Simulation summary

[r2SCAN] ordered Hf₀.₅Zr₀.₅O₂ (Pc), point defect Sb_Hf, spin-polarized, total moment 1 μB at charge state -4 and 0 μB at charge state -5 (remark: one charge is never the lowest (negative U); the same atoms are lower as another defect; an unsure charge correction; this method missed its lab check): (5-/4-) thermodynamic transition level above the valence band edge = 4.13 eV, (5-/4-) thermodynamic transition level below the conduction band edge = 0.34 eV
[optB88-vdW//rev-vdW-DF2] the reaction SiH3CH3* → CH3* + SiH3* on Ni-terminated δ-Ni2Si(100) (axes b < a < c) precovered with 2.9 CH2CHCH2 per nm², 1.05 nm² cell (remark: the same calculation in rev-vdW-DF2 missed its lab check on clean surfaces' barriers; the barrier may be too high, as the path starts above the reactants' lowest state; the layer rearranges into a higher form than its reference, and a lower one may exist; an earlier saddle may be higher; the clean surface's value is doubtful): ΔΔE_TS (covered − clean, each vs. gas phase) = 0.71 eV
[HSE06 on r2SCAN geometries] amorphous multicomponent oxide with In, Ga and Zn cations in a mole ratio of 1:3:6, O atom (bonded to 2 Ga and 1 Zn; 3.77 Å from the defect) at an O vacancy (charge +2; the missing O was bonded to 1 Ga and 3 Zn; nearest metals Zn at 2.3 Å, Zn at 2.5 Å, Zn at 2.6 Å, Ga at 2.8 Å and Zn at 3.2 Å) (remark: such values missed their lab check; a learned potential made the glass; includes a lasting rearrangement of the glass): ¹⁷O C_Q = 5.14 MHz
[r2SCAN ΔSCF] amorphous In-Ga-Zn oxide (In:Ga:Zn = 2:3:1), In atom (with a share of the trapped electrons; neighbours O at 2.05, 2.16, 2.27 and 2.29 Å; nearest metal Ga at 2.57 Å; 3.15 Å from the defect) at interstitial H (charge -1; as a hydroxyl; nearest metals Ga at 2.3 Å, Zn at 2.5 Å, Zn at 2.8 Å, Ga at 2.9 Å and In at 2.9 Å) (remark: not checked against measurements; a learned potential made the glass; it may ionize in a larger cell; metals trap two of the electrons, and in HSE06 such forms are almost never as stable as charge +1; without the cell's charged background, about 0.2 eV higher per unit of positive charge): core-electron binding energy shift ΔCEBE of In 3d from the In mean in the defect-free film = -0.91 eV
[LAK on r2SCAN geometries] amorphous In-Ga mixed oxide with a molar In-to-Ga ratio of 1:2, O atom (bonded to 3 Ga; 2.74 Å from the defect) at an O vacancy holding one H (charge -1; as H on metal; the missing O was bonded to 2 In and 2 Ga; nearest metals In at 1.8 Å, Ga at 2.0 Å, In at 2.1 Å, Ga at 2.5 Å and Ga at 3.7 Å) (remark: such values missed their lab check; a learned potential made the glass; metals trap two of the electrons, and in HSE06 such forms are almost never as stable as charge +1): ¹⁷O C_Q = 5.36 MHz
[HSE06 on r2SCAN geometries] amorphous Ga-Zn mixed oxide with a molar Ga-to-Zn ratio of 5:1, O atom (bonded to 2 Ga and 1 Zn at 1.82 to 1.88 Å), quenched structure 7, no defects (remark: such values missed their lab check; a learned potential made the glass): ¹⁷O C_Q = 6.10 MHz
[r2SCAN with HSE06 band edges + a polaron self-interaction correction] ordered Sc₀.₁₂₅Al₀.₈₇₅N (Cm), point defect K_Al, ordered compound, not a random alloy, Wyckoff site 2a, 4 × N at d_avg = 1.91 Å (remark: a lower state may be missing; the host's gap may be too narrow): (2-/-) thermodynamic transition level above the valence band edge = 2.46 eV, (2-/-) thermodynamic transition level below the conduction band edge = 2.88 eV
[HSE06 ΔSCF on r2SCAN+rVV10 geometries] hydroxylated (1̄11) face of monoclinic-phase HfO₂ bearing 2.3 terminal and 2.3 bridging OH groups per square nanometer, surface Hf atom (bonded to 6 O, and to N of the adsorbate; 1.8 Å below the adsorbate-free surface's top heavy atom; one of 2 alike) beside the adsorbed product of the step O-Hf(C5H5)(NMe2)2* + O → O-Hf(C5H5)(NMe2)(NMeCH2)* + OH (earlier: HfCp(NMe2)3 binds at O-H and loses NMe2 as HNMe2), adsorbate coverage of 0.76 per nm² (remark: its lab check passed, but had no case like this; the product may have lower forms; less sure for a transition metal in a compound): Hf 4f7/2 core-level shift with respect to the substrate line = -0.03 eV
[rev-vdW-DF2] pristine Cu(100), ordered monolayer of the alcohol C4H10O (R-OH → RO* + ½ H2, R = butyl), areal density 4.51 nm⁻², 2-molecule supercell (remark: this kind of calculation missed its lab check; such tilts were far too large): mean polar angle of the tail axes w.r.t. the surface normal = 42 °
[r2SCAN+rVV10] clean RuAl(110) surface with an adsorbed W_5 cluster, unreacted with the surface (remark: this method missed its lab check; the slab's magnetism may be an artefact): total energy difference, heaped or upright configuration minus flat-lying configuration = -0.32 eV
[HSE06 on r2SCAN geometries] amorphous multicomponent oxide with In, Ga and Zn cations in a mole ratio of 3:2:1, In atom (bonded to 5 O and 1 H; to 5 O without the defect; 1.88 Å from the defect) at an O vacancy with one H 2.3 Å away (charge -1; as H on metal; the missing O was bonded to 2 In and 2 Ga; the metals nearest to the vacant site are In at 1.8 Å, Ga at 2.2 Å, In at 2.4 Å, Ga at 2.4 Å and In at 2.8 Å) (remark: such values missed their lab check, which had only other elements; a learned potential made the glass; metals trap two of the electrons, and in HSE06 such forms are almost never as stable as charge +1): ¹¹⁵In quadrupolar coupling constant C_Q = 206 MHz
[LAK on r2SCAN geometries] amorphous In-Ga mixed oxide with a molar In-to-Ga ratio of 3:1, O atom (bonded to 3 In and 1 Ga; 3.22 Å from the defect) at an O vacancy (charge +2; the missing O was bonded to 3 In and 1 Ga; nearest metals In at 2.1 Å, Ga at 2.4 Å, In at 2.5 Å, In at 2.7 Å and Ga at 3.3 Å) (remark: such values missed their lab check; a learned potential made the glass): ¹⁷O C_Q = -1.35 MHz
[LDA] Mg/Zr co-substituted wurtzite-type AlN with cation fractions x_Mg = 25% and x_Zr = 25% and the dopants fully segregated to every second cation plane normal to [0001], Al₂₄Mg₁₂Zr₁₂N₄₈ periodic cell, no epitaxial constraint, relaxed lattice, free of domain walls (remark: not checked against measurements): stress-form piezoelectric constant (e33) = 2.38 C m⁻², stress-form piezoelectric constant (e31) = -0.58 C m⁻², stress-form piezoelectric constant (e15) = -0.44 C m⁻², effective e31 of a clamped film = -2.21 C m⁻²
[r2SCAN+rVV10] amorphous Si3N4 with 4.3 NH2 and 4.3 NH per nm², band of the bend of NH bonded to Hf and Si (mixed with the Si-N stretch of NH bonded to Hf and Si; Hf-N stretch of NH bonded to Hf and Si; one mode per cell) at the reacting site after the step N-H* + HfCl4 → N-HfCl3* + HCl, 1.2 nm² cell (remark: not checked against measurements; one small patch, and a learned potential made the glass; the product may have lower forms): out-of-plane IR intensity per cell = 180 km/mol
[HSE06] 4H-silicon carbide, Si_C-Mg_Si complex, most favourable atomic arrangement for each defect charge (remark: not checked against measurements): CTL (0/-1) referenced to the valence band edge, cell volume changed hydrostatically by -1.5% = 1.539 eV, CTL (0/-1) referenced to the valence band edge, cell volume changed hydrostatically by +1.5% = 1.439 eV, ε(0/-1) − E_VBM at +2% biaxial (001) strain = 1.429 eV, defect level E(0/-1) − Ev in the most stable orientation, uniaxially stressed along [100] to -1% strain = 1.411 eV, defect level E(0/-1) − Ev in the most stable orientation, uniaxially stressed along [100] to +1% strain = 1.459 eV
[PBEsol on r2SCAN geometries] palladium silicide (P6̄2m), point defect Al_Pd, most favorable crystallographically distinct site (remark: not checked against measurements): dissolution energy of Al with elemental bulk Al and Pd as reference states = 0.43 eV
[a mean-field microkinetic model on optB88-vdW//rev-vdW-DF2 (worse than guessing on published processes)] thermal ALD of HfSi on Si-terminated HfSi(210) (axes b < c < a) from HfCp2Cl2, then SiH2I2, doses: 10 Pa for 2 s then 100 Pa for 10 s, with 5 s purges (remark: this model missed its lab check; the model has no sink for the precursor's carbon, so any that stays limits growth; no growth of HfSi, with solid SiC favoured; that may be false, as this functional puts deposition too far uphill): net growth per cycle of hafnium at a deposition temperature of 400 °C = 0.00 atoms/nm², net growth per cycle of silicon at a deposition temperature of 400 °C = 0.00 atoms/nm²
[ωB97M-V/C-PCM//B3LYP-D4] aqueous oxidation of the Si-As bond of SiH2(OH)-AsH2 (a cluster model of arsenic-doped silicon) by ClO⁻, 3 additional explicit water molecules, 1 M etchant, single-step oxidation (remark: this method missed its lab check; only the oxidant's O transfer was searched, and its Cl transfer may be much faster): Gibbs free energy barrier at 25 °C (largest rise from the reactants or any preceding minimum) = 34.2 kJ/mol, log10 of the Eyring rate constant per bond (s⁻¹) at 25 °C and 1 M etchant = 6.8
[a mean-field microkinetic model on r2SCAN+rVV10//rev-vdW-DF2 (worse than guessing on published processes)] thermal ALD of CuAl2 on Al-terminated θ-CuAl2(001) from [Cu(Me-amd)]2, then Al(CH3)3, then H2, doses: 10 Pa for 2 s then 100 Pa for 10 s then 100 Pa for 10 s, with 5 s purges, Me-amd: N,N'-dimethylacetamidinate (remark: this model missed its lab check; growth from the precursor alone may be false; the precursor already loosens a ligand as it lands; the model has no sink for the precursor's carbon, so any that stays limits growth; saturation is unsure, as dense layers rebuild the surface; no growth of CuAl2, with solid AlN favoured; that may be false, as this functional puts deposition too far uphill; not yet steady): net growth per cycle of aluminum at a deposition temperature of 200 °C = 0.0092 atoms/nm², net growth per cycle of copper at a deposition temperature of 200 °C = 0.018 atoms/nm²
[harmonic transition-state theory on optB88-vdW//rev-vdW-DF2] decomposition HCOOH* → HCO* + OH* at 1.9 (Cp) nm⁻² precoverage on Rh(111), lateral cell area: 1.57 nm² (remark: the same calculation in rev-vdW-DF2 missed its lab check on clean surfaces' barriers; any barrier to entering the layer is left out): log10 of the reactive sticking probability at 300 °C, assuming no blocking by the layer = -0.9
[r2SCAN+rVV10] polar o-ZrO₂ co-doped on the cation sublattice with Al (6.25%) and Ta (6.25%), epitaxial constraint: polar phase (001), biaxial strain +2%, orientation of lowest energy for this phase, 1 SQS, Zr₂₈Al₂Ta₂O₆₄ (remark: not checked against measurements): pseudocubic short-axis length = 4.973 Å, intermediate edge length of the pseudocubic cell = 5.120 Å, longest pseudocubic lattice parameter = 5.378 Å
[r2SCAN on r2SCAN+rVV10 geometries] unsupported 6-cation-layer (100) slab cleaved from ferroelectric o-ZrO₂ (Pca21), c-axis polarization, NH-for-O substitution on both sides of the slab (2 per side, cell area 26 Å²) (remark: not checked against measurements; the bare film is only metastable): total-energy change per substitution of NH for O on the bare film, with uptake of NH₃ and release of H₂O (negative when energetically favoured) = 1.147 eV
[PBEsol ΔSCF on r2SCAN+rVV10 geometries] bare Ru(0001), N atom (in C8H24N4Ta; bonded to 2 C and Ta, and to Ru of the surface; N-C 1.46 to 1.47 Å, N-Ta 2.08 Å, N-surface Ru 2.25 Å) of reacted Ta(NMe2)5 (split into C8H24N4Ta (on Ru) and C2H6N (on Ru)), coverage 0.99 per nm² (remark: not checked against measurements; other products may be lower): core-level N 1s binding-energy shift (relative to N bonded to 2 C and Ta in gaseous Ta(NMe2)5, a mean over 5 such atoms, after adding the adsorbate-free surface's work function) = 1.21 eV
[rev-vdW-DF2] cleavage of AlCl₃* into AlCl₂* and Cl* on NiAl(110) with Al/Ni termination and 3.7 preadsorbed Cp per nm², lateral cell area: 1.64 nm² (remark: this method missed its lab check on clean surfaces' barriers; the saddle has no imaginary mode on a rigid slab; it binds differently on the clean surface; the clean surface's cell may differ in width): ΔΔE_TS (covered − clean, each vs. gas phase) = 1.33 eV